Computed values

compound	case	method	remark	result
free-standing ZrO2 slab (parent phase: monoclinic P21/c, orientation: (-111), cation layers: 6)	bare, doped with 1 Ti for Zr per 44 Å² cell, dopants in the second cation layer	r2SCAN on r2SCAN+rVV10 geometries	not checked against measurements	ΔE_sol (host + rutile TiO2 → doped host + monoclinic ZrO2) 0.394 eV per Ti; change in vacuum-level offset upon doping (face nearer the dopants minus far face) 0.03 eV
freestanding (101)-oriented tetragonal Hf0.5Zr0.5O2 (P42/nmc) thin film with a thickness of 6 cation layers	indexed on a 3.6 × 3.6 × 5.2 Å cell, Hf and Zr in alternate planes, bare, doped with 1 Ti for Hf per 45 Å² cell, dopants in the middle layers	r2SCAN+rVV10	not checked against measurements	ΔE_sol (host + rutile TiO2 → doped host + monoclinic HfO2) 0.170 eV per Ti; absolute change in vacuum-level offset upon doping 0.02 eV
a free-standing (-111) film of 6 cation layers cut from monoclinic (P21/c) HfO2	bare, doped with 1 Ti for Hf per 44 Å² cell, dopants in the outermost cation layer	LDA on r2SCAN+rVV10 geometries	not checked against measurements	ΔE_sol (host + rutile TiO2 → doped host + monoclinic HfO2) 0.097 eV per Ti; change in vacuum-level offset upon doping (face nearer the dopants minus far face) 0.14 eV